Calculated properties

Compound & System & Functional & Remark & H − H(separated reactants) at 298 K [kJ mol⁻¹] \\
\hline
the reactant complex of the gas-phase ligand exchange Cu(acac)2 + AlCl3 → Cu(acac)Cl + Al(acac)Cl2 & doublet; acac: acetylacetonate & r²SCAN-D4//ωB97X-D3(BJ) & not checked against measurements & -160.6 \\
the reactant complex of the gas-phase ligand exchange ScBr3 + AlH(CH3)2 → ScHBr2 + Al(CH3)2Br & singlet & PW6B95-D3(BJ)//ωB97X-D3(BJ) & not checked against measurements & -139.2 \\
prereaction complex for the insertion IrCl(CO)3(g) + SiH2(g) → Ir(SiH2Cl)(CO)3(g) & 2S+1 = 1 & PW6B95-D3(BJ)//ωB97X-D3(BJ) & not checked against measurements & -155.9 \\
reactant adduct of the vapor-phase abstraction step Ga(CH3)3 + CH3 → Ga(CH2)(CH3)2 + CH4 & S = 1/2 & ωB97M-V//ωB97X-D3(BJ) & not checked against measurements & -18.0 \\
intermediate of the gas-phase reaction Hf(CH3O)(MeCp)2(CH3) + cyclo[NHSiH2NHSiH2] → Hf(NHSiH2NHSiH2OCH3)(MeCp)2(CH3) & singlet, with both the old and the new bonds; second reactant: a molecular model of a silazane ring of two Si; surface modeled: silicon nitride & PBE0-D3(BJ)//ωB97X-D3(BJ) & not checked against measurements; a structure keeps a stray imaginary mode & -63.9 \\
product complex of the gas-phase silylation Cu(iPr-amd) + SiH4 → Cu(SiH3) + HiPr-amd & singlet; HiPr-amd: N,N'-diisopropylacetamidine, iPr-amd: N,N'-diisopropylacetamidinate & ωB97M-V//ωB97X-D3(BJ) & not checked against measurements & -150.1 \\
product complex (PC) for the abstraction MoO2Br2(g) + CH3(g) → MoO2Br(g) + CH3Br(g) & S = 1/2 & r²SCAN-D4//ωB97X-D3(BJ) & not checked against measurements & 22.2 \\
the reactant complex of the gas-phase protolysis Ga(C2H5)3 + CH3OH → Ga(C2H5)2(CH3O) + C2H6 & singlet & r²SCAN-D4//ωB97X-D3(BJ) & not checked against measurements & -54.1 \\
reactant complex of the gas-phase ligand exchange Si(CH3)3(N(CH3)2) + Zn(C2H5)2 → Si(CH2CH3)(CH3)2(N(CH3)2) + Zn(C2H5)(CH3) & 2S+1 = 1 & ωB97M-V//ωB97X-D3(BJ) & not checked against measurements & -40.2 \\
the product complex of the gas-phase silylation Ni(CH2CHCH2)Cp + SiH2Cl2 → Ni(SiHCl2)Cp + CH3CHCH2 & singlet & r²SCAN-D4//ωB97X-D3(BJ) & not checked against measurements & -102.5 \\
initial complex formed between ScCl3 and H2O2 in the gas phase before protolytic cleavage to Sc(OOH)Cl2 and HCl & 2S+1 = 1 & PW6B95-D3(BJ)//ωB97X-D3(BJ) & not checked against measurements & -107.7 \\
reactant complex of the gas-phase abstraction Ir(EtCp)(chd) + H → Ir(cyclo[C(CH2CH2)CHCHCHCH])(chd) + H2 & doublet; chd: 1,3-cyclohexadiene & r²SCAN-D4//ωB97X-D3(BJ) & not checked against measurements & -3.8 \\
product complex of the gas-phase protolysis Ti(N(CH3)2)4 + HCl → Ti(N(CH3)2)3Cl + HN(CH3)2 & 2S+1 = 1 & PW6B95-D3(BJ)//ωB97X-D3(BJ) & not checked against measurements & -141.1 \\
the reactant complex of the gas-phase ligand exchange WCl5 + SiH2I2 → WCl4I + SiH2ClI & doublet & r²SCAN-D4//ωB97X-D3(BJ) & not checked against measurements; strong spin-orbit coupling is left out & -9.6 \\
product complex of the gas-phase protolysis Al(N(CH3)2)3 + HI → Al(N(CH3)2)2I + HN(CH3)2 & 2S+1 = 1 & PBE0-D3(BJ)//ωB97X-D3(BJ) & not checked against measurements & -201.9 \\
pre-reactive complex for gas-phase ligand exchange between Ta(CH3)3Cl2 and AlH3 to form TaH(CH3)3Cl and AlH2Cl & 2S+1 = 1 & r²SCAN-D4//ωB97X-D3(BJ) & not checked against measurements & -71.3 \\
the reactant complex of the gas-phase reaction Al(CH3CH(CH3)O)(CH3)2 + SiH(NH2)3 → AlH(CH3)2 + Si(NH2)3(OCH(CH3)2) & singlet; second reactant: a molecular model of a hydride on nitride; surface modeled: silicon nitride & r²SCAN-D4//ωB97X-D3(BJ) & not checked against measurements & -111.6 \\
intermediate formed when Rh(CH2CHCH2)(CO)2 undergoes gas-phase ligand exchange with AlCl3 to yield RhCl(CO)2 and Al(CH2CHCH2)Cl2 & on the singlet surface, new bonds made with the old ones still present & ωB97M-V//ωB97X-D3(BJ) & not checked against measurements & -67.0 \\
intermediate formed when ZrCl4 undergoes gas-phase ligand exchange with AlH(CH3)2 to yield ZrHCl3 and Al(CH3)2Cl & on the singlet surface, new bonds made with the old ones still present & r²SCAN-D4//ωB97X-D3(BJ) & not checked against measurements & -94.1 \\
entrance-channel complex of the gas-phase MoO2Cl2 + C6H5OH → MoO2(OC6H5)Cl + HCl reaction & singlet; second reactant: a molecular model of a phenolic hydroxyl; surface modeled: an oxidised carbon mask, or a resist & ωB97M-V//ωB97X-D3(BJ) & not checked against measurements & -33.7 \\
the reactant complex of the gas-phase abstraction AlCl3 + CH3 → AlCl2 + CH3Cl & doublet & ωB97M-V//ωB97X-D3(BJ) & not checked against measurements & -40.9 \\
an intermediate of the gas-phase ligand exchange Pt(CH2CHCH2)2 + AlCl3 → Pt(CH2CHCH2)Cl + Al(CH2CHCH2)Cl2 & singlet, with both the old and the new bonds & ωB97M-V//ωB97X-D3(BJ) & not checked against measurements & -103.7 \\
the product complex of the gas-phase protolysis Mo(CH2CHCH2)Cp(CO)2 + CH3OH → Mo(CH2CHCH2)(CH3O)(CO)2 + CpH & singlet & PBE0-D3(BJ)//ωB97X-D3(BJ) & not checked against measurements & 128.8 \\
the reactant complex of the gas-phase ligand exchange Ni(CH2CHCH2)Cp + Al(CH3)3 → Ni(CH3)Cp + Al(CH2CHCH2)(CH3)2 & singlet & PW6B95-D3(BJ)//ωB97X-D3(BJ) & not checked against measurements & -34.6 \\